{"compound": "conversion of adsorbed RuF2 and adsorbed hydrogen into adsorbed RuF and adsorbed HF on Ru(0001)", "method": "harmonic transition-state theory on rev-vdW-DF2", "remark": "this method missed its lab check on barriers; a lower path, on which other bonds change too, may exist", "base-10 logarithm of the per-site forward rate constant in s⁻¹ at 200 °C and unit coverages": 2.5, "base-10 logarithm of the per-site forward rate constant in s⁻¹ at 300 °C and unit coverages": 4.5, "base-10 logarithm of the per-site forward rate constant in s⁻¹ at 400 °C and unit coverages": 6.0}
{"compound": "BHCl* → BCl* + H* on Rh(111)", "method": "harmonic transition-state theory on RPBE//rev-vdW-DF2", "remark": "the saddle is mainly another motion than the bond's breaking", "base-10 logarithm of the forward reaction rate constant in s⁻¹ at 200 °C": 12.7, "base-10 logarithm of the forward reaction rate constant in s⁻¹ at 300 °C": 12.7, "base-10 logarithm of the forward reaction rate constant in s⁻¹ at 400 °C": 12.7, "common logarithm of the rate constant of the back reaction in s⁻¹ per site, at 300 °C and unit coverages": 3.5}